First-principles data

With r²SCAN, we obtain for ScIn5N6 (space group #115) a lowest optical phonon at the zone centre (negative if imaginary) of 66.74 cm⁻¹.
With r²SCAN, we obtain for Li2CdSnSe2Te2 (space group C2) a lowest optical phonon at the zone centre (negative if imaginary) of 47.89 cm⁻¹, a mean electronic relative permittivity of 6.348 and a long-wavelength refractive index (mean over directions) of 2.520.
Calculations on TaNiSi (space group #216) (P = 20 GPa) with vdW-DF3-opt1 yield a lowest optical phonon at the zone centre (negative if imaginary) of 274.2 cm⁻¹.
With r²SCAN, we obtain for WC-type MoN (space group P-6m2) (+2.4% shear strain between [11-20] and [0001]) a lowest optical phonon at the zone centre (negative if imaginary) of 468.3 cm⁻¹.
With PET-OMAD-S (machine-learned potential), we obtain for RuAl7 (space group #2) a lowest optical phonon at the zone centre (negative if imaginary) of 106.4 cm⁻¹.
Calculations on InGa3N3As (space group Cm) with GFN1-xTB (tight binding) yield a lowest optical phonon at the zone centre (negative if imaginary) of 45.57 cm⁻¹.
Calculations on RbMgRhCl6 (space group #149) with r²SCAN yield a lowest optical phonon at the zone centre (negative if imaginary) of 57.39 cm⁻¹, a mean electronic relative permittivity of 2.931, a long-wavelength refractive index (mean over directions) of 1.712 and a birefringence (extraordinary less ordinary index) of -0.172.
Calculations on SrRuCdH6 (space group #160) with HSE06 yield a lowest optical phonon at the zone centre (negative if imaginary) of 99.04 cm⁻¹.
Calculations on Pb4Mg2S3Se3 (space group C2/m) with MACE-MPA-0 (machine-learned potential) yield a lowest optical phonon at the zone centre (negative if imaginary) of -88.23 cm⁻¹.
With PBEsol, we obtain for AgNiP (space group #187) a lowest optical phonon at the zone centre (negative if imaginary) of 125.6 cm⁻¹.
Calculations on LiAlI4 (space group I-4) (-1% biaxial strain in the (100) plane) with HSE06 yield a lowest optical phonon at the zone centre (negative if imaginary) of 25.26 cm⁻¹.
With r²SCAN, we obtain for MnIrTe (space group #216) a lowest optical phonon at the zone centre (negative if imaginary) of 159.5 cm⁻¹.